1. HfRh₂Al₅ (Cm): r2SCAN mean distance from the Hf site to its 14 nearest neighbours 2.987 Å
2. Hf2Mo (C2/m): r2SCAN mean distance from the Hf site to its 14 nearest neighbours 3.154 Å